Within DFT (r2SCAN), ordered Sc1.5In0.5N (P63/mmc, No. 194) is found to have a product of λ and the phonons' mean square energy in r2SCAN, with any correction for spin-orbit coupling of 357 meV² and a logarithmic mean energy of the phonons that couple in r2SCAN, with any correction for spin-orbit coupling of 24.0 meV.
AuRh2 (P-3m1, No. 164) was studied in Eliashberg theory (on r²SCAN's linear response, with PBEsol's spin-orbit correction), where its product of λ and the phonons' mean square energy in r2SCAN, with any correction for spin-orbit coupling equals 125 meV² and its logarithmic mean energy of the phonons that couple in r2SCAN, with any correction for spin-orbit coupling equals 16.7 meV.
Ti2PbC (P63/mmc) was studied in Eliashberg theory (on r²SCAN's linear response, with PBEsol's spin-orbit correction), where its product of λ and the phonons' mean square energy in r2SCAN, with any correction for spin-orbit coupling equals 482 meV² and its logarithmic mean energy of the phonons that couple in r2SCAN, with any correction for spin-orbit coupling equals 25.5 meV.
Within Eliashberg theory (on r²SCAN's linear response, with PBEsol's spin-orbit correction), MAX-phase GaTa2C is found to have a product of λ and the phonons' mean square energy in r2SCAN, with any correction for spin-orbit coupling of 510 meV² and a logarithmic mean energy of the phonons that couple of 18.6 meV.
MoP2 (Cmc21) was studied in DFT (r2SCAN), where its product of λ and the phonons' mean square energy in r2SCAN, with any correction for spin-orbit coupling equals 218 meV² and its logarithmic mean energy of the phonons that couple in r2SCAN, with any correction for spin-orbit coupling equals 30.3 meV.
Within Eliashberg theory (on r²SCAN's linear response, with PBEsol's spin-orbit correction), Hf2NbTe2 (I4/mmm) is found to have a product of λ and the phonons' mean square energy in r2SCAN, with any correction for spin-orbit coupling of 97 meV² and a logarithmic mean energy of the phonons that couple of 13.4 meV.
NbHfB4 (Immm, No. 71) was studied in Eliashberg theory (on r²SCAN's linear response, with PBEsol's spin-orbit correction), where its product of λ and the phonons' mean square energy in r2SCAN, with any correction for spin-orbit coupling equals 1025 meV² and its logarithmic mean energy of the phonons that couple in r2SCAN, with any correction for spin-orbit coupling equals 36.2 meV.
Within Eliashberg theory (on r²SCAN's linear response, with PBEsol's spin-orbit correction), Y4ThN4 (I4/m) is found to have a product of λ and the phonons' mean square energy in r2SCAN, with any correction for spin-orbit coupling of 462 meV² and a logarithmic mean energy of the phonons that couple of 25.0 meV.
Pt4PdY (F-43m, No. 216) was studied in Eliashberg theory (on r²SCAN's linear response, with PBEsol's spin-orbit correction), where its product of λ and the phonons' mean square energy in r2SCAN, with any correction for spin-orbit coupling equals 56 meV² and its logarithmic mean energy of the phonons that couple in r2SCAN, with any correction for spin-orbit coupling equals 8.9 meV.
Within DFT (r2SCAN), WC-type vanadium nitride is found to have a product of λ and the phonons' mean square energy in r2SCAN, with any correction for spin-orbit coupling of 160 meV² and a logarithmic mean energy of the phonons that couple in r2SCAN, with any correction for spin-orbit coupling of 38.5 meV.
Within DFT (r2SCAN), Cu4ZrSi2 (P42/mnm, No. 136) is found to have a product of λ and the phonons' mean square energy in r2SCAN, with any correction for spin-orbit coupling of 189 meV² and a logarithmic mean energy of the phonons that couple in r2SCAN, with any correction for spin-orbit coupling of 20.4 meV.
Sc4BSe3 (Cmmm, No. 65) was studied in DFT (r2SCAN), where its product of λ and the phonons' mean square energy in r2SCAN, with any correction for spin-orbit coupling equals 237 meV² and its logarithmic mean energy of the phonons that couple in r2SCAN, with any correction for spin-orbit coupling equals 25.2 meV.
rock-salt scandium phosphide (Fm-3m, No. 225) was studied in DFT (r2SCAN), where its product of λ and the phonons' mean square energy in r2SCAN, with any correction for spin-orbit coupling equals 131 meV² and its logarithmic mean energy of the phonons that couple in r2SCAN, with any correction for spin-orbit coupling equals 31.8 meV.
Within DFT (r2SCAN), molybdenum triboride (R-3m, No. 166) is found to have a product of λ and the phonons' mean square energy in r2SCAN, with any correction for spin-orbit coupling of 1008 meV² and a logarithmic mean energy of the phonons that couple in r2SCAN, with any correction for spin-orbit coupling of 47.9 meV.
Within DFT (r2SCAN), Cu3AsSe4 (I-42m, No. 121) is found to have a product of λ and the phonons' mean square energy in r2SCAN, with any correction for spin-orbit coupling of 50 meV² and a logarithmic mean energy of the phonons that couple in r2SCAN, with any correction for spin-orbit coupling of 11.7 meV.
Within DFT (r2SCAN), Ni3Sn-type lanthanum trialuminide is found to have a product of λ and the phonons' mean square energy in r2SCAN, with any correction for spin-orbit coupling of 192 meV², a logarithmic mean energy of the phonons that couple in r2SCAN, with any correction for spin-orbit coupling of 21.5 meV and a thermodynamic critical field at 0 K of 0 mT.
rock-salt scandium arsenide was studied in DFT (r2SCAN), where its product of λ and the phonons' mean square energy in r2SCAN, with any correction for spin-orbit coupling equals 72 meV² and its logarithmic mean energy of the phonons that couple equals 23.3 meV.
Within DFT (r2SCAN), Nb2MoB2 (P4/mbm) is found to have a product of λ and the phonons' mean square energy in r2SCAN, with any correction for spin-orbit coupling of 343 meV² and a logarithmic mean energy of the phonons that couple in r2SCAN, with any correction for spin-orbit coupling of 31.3 meV.
Within DFT (r2SCAN), Nb2C (P-3m1) is found to have a product of λ and the phonons' mean square energy in r2SCAN, with any correction for spin-orbit coupling of 241 meV² and a logarithmic mean energy of the phonons that couple of 21.6 meV.
AuSrSi3 (I4mm, No. 107) was studied in Eliashberg theory (on r²SCAN's linear response, with PBEsol's spin-orbit correction), where its product of λ and the phonons' mean square energy in r2SCAN, with any correction for spin-orbit coupling equals 304 meV² and its logarithmic mean energy of the phonons that couple in r2SCAN, with any correction for spin-orbit coupling equals 18.7 meV.
Within DFT (r2SCAN), In9Co2Sr (P6/mmm, No. 191) is found to have a product of λ and the phonons' mean square energy in r2SCAN, with any correction for spin-orbit coupling of 28 meV², a logarithmic mean energy of the phonons that couple in r2SCAN, with any correction for spin-orbit coupling of 9.5 meV and a thermodynamic critical field at 0 K of 0 mT.
Sc3Se4 (Cmmm, No. 65) was studied in DFT (r2SCAN), where its product of λ and the phonons' mean square energy in r2SCAN, with any correction for spin-orbit coupling equals 116 meV² and its logarithmic mean energy of the phonons that couple equals 20.5 meV.
Au4MgSc3 (R-3m, No. 166) was studied in Eliashberg theory (on r²SCAN's linear response, with PBEsol's spin-orbit correction), where its product of λ and the phonons' mean square energy in r2SCAN, with any correction for spin-orbit coupling equals 72 meV² and its logarithmic mean energy of the phonons that couple in r2SCAN, with any correction for spin-orbit coupling equals 6.4 meV.
ZrNb2Al4 (I4/mmm) was studied in DFT (r2SCAN), where its product of λ and the phonons' mean square energy in r2SCAN, with any correction for spin-orbit coupling equals 73 meV² and its logarithmic mean energy of the phonons that couple in r2SCAN, with any correction for spin-orbit coupling equals 20.8 meV.
Bi2RhZr6 (P-62m, No. 189) was studied in Eliashberg theory (on r²SCAN's linear response, with PBEsol's spin-orbit correction), where its product of λ and the phonons' mean square energy in r2SCAN, with any correction for spin-orbit coupling equals 101 meV² and its logarithmic mean energy of the phonons that couple in r2SCAN, with any correction for spin-orbit coupling equals 13.2 meV.
Within Eliashberg theory (on r²SCAN's linear response, with PBEsol's spin-orbit correction), Pt2Rh5 (I4/mmm, No. 139) is found to have a product of λ and the phonons' mean square energy in r2SCAN, with any correction for spin-orbit coupling of 168 meV² and a logarithmic mean energy of the phonons that couple in r2SCAN, with any correction for spin-orbit coupling of 18.0 meV.
Within DFT (r2SCAN), molybdenum nickel boride (Immm, No. 71) is found to have a product of λ and the phonons' mean square energy in r2SCAN, with any correction for spin-orbit coupling of 357 meV² and a logarithmic mean energy of the phonons that couple of 30.0 meV.
scandium monoxide (Pmmn, No. 59) was studied in DFT (r2SCAN), where its product of λ and the phonons' mean square energy in r2SCAN, with any correction for spin-orbit coupling equals 330 meV² and its logarithmic mean energy of the phonons that couple in r2SCAN, with any correction for spin-orbit coupling equals 33.1 meV.
Within DFT (r2SCAN), TiAl2 (I41/amd) is found to have a product of λ and the phonons' mean square energy in r2SCAN, with any correction for spin-orbit coupling of 168 meV² and a logarithmic mean energy of the phonons that couple in r2SCAN, with any correction for spin-orbit coupling of 28.6 meV.
Bi4In4K3 (Immm, No. 71) was studied in Eliashberg theory (on r²SCAN's linear response, with PBEsol's spin-orbit correction), where its product of λ and the phonons' mean square energy in r2SCAN, with any correction for spin-orbit coupling equals 32 meV² and its logarithmic mean energy of the phonons that couple in r2SCAN, with any correction for spin-orbit coupling equals 3.8 meV.
Within DFT (r2SCAN), Ti8C4N (R-3m, No. 166) is found to have a product of λ and the phonons' mean square energy in r2SCAN, with any correction for spin-orbit coupling of 622 meV², a logarithmic mean energy of the phonons that couple in r2SCAN, with any correction for spin-orbit coupling of 39.7 meV and a thermodynamic critical field at 0 K of 0 mT.
CaRu2As2 (I4/mmm) was studied in DFT (r2SCAN), where its product of λ and the phonons' mean square energy in r2SCAN, with any correction for spin-orbit coupling equals 96 meV² and its logarithmic mean energy of the phonons that couple equals 15.1 meV.